1. CF2C(O)CC(CF3)O on the (100) surface of rhodium: rev-vdW-DF2 nearest surface Rh distance from adsorbate O 2.06 Å, nearest surface Rh distance from adsorbate C 1.99 Å, d_max(O-C) within the adsorbate 1.37 Å, length of the longest C-C bond within the adsorbed species 1.53 Å, d_max(C-F) within the adsorbate 1.36 Å